First-principles data

orthorhombic Au1 Ca6 Rh2 [#71]; r2SCAN meta-GGA; resistivity times mean free path along worst axis 37.8 ×10⁻¹⁶ Ω m²; spin polarisation of current 13 %
rhombohedral Au4 Ca1 Mg1 Sn2 [#166]; r2SCAN meta-GGA; resistivity times mean free path along worst axis 19.8 ×10⁻¹⁶ Ω m²